DFT results

PBE gives ScAlGa₂N₄ [No. 6] an E_form of -0.92 eV atom⁻¹.
PBE+U predicts that MgCoGeO₄ [No. 62] has an E_form of -2.19 eV atom⁻¹.
LDA predicts that ordered W₀.₂₅Mo₀.₇₅S₂ [No. 44] (remark: doubtful: it includes the strain energy of another functional's geometry) has an E_form of -1.08 eV atom⁻¹.
MACE-MPA-0 (machine-learned potential) gives SnMgTe₂ [No. 187] (remark: doubtful: it includes the strain energy of another functional's geometry) an E_form of -0.39 eV atom⁻¹.
revTPSS predicts that ScB₅N₆ [No. 189] (remark: doubtful: it includes the strain energy of another functional's geometry) has an E_form of -0.88 eV atom⁻¹.
LDA gives Y2Sc4AlN7 [R3m] (remark: doubtful: it includes the strain energy of another functional's geometry) an E_form of -2.06 eV atom⁻¹.
TPSS predicts that ordered AlAs₀.₅P₀.₅ [No. 166] (remark: doubtful: it includes the strain energy of another functional's geometry) has an E_form of -0.30 eV atom⁻¹.
PBE predicts that RuCo₃GeSi₃ [No. 146] has an E_form of -0.48 eV atom⁻¹.
PET-OMat-S (machine-learned potential) gives AlB5N5P [P3m1] (remark: doubtful: it includes the strain energy of another functional's geometry) an E_form of -0.51 eV atom⁻¹.
MACE-MPA-0 (machine-learned potential) gives MgZnGe₂Sb₄ [No. 82] an E_form of -0.01 eV atom⁻¹.
PBE predicts that VRuGe [No. 46] has an E_form of -0.26 eV atom⁻¹.
PBEsol gives VW2N3 [R32] (remark: doubtful: it includes the strain energy of another functional's geometry) an E_form of -0.71 eV atom⁻¹.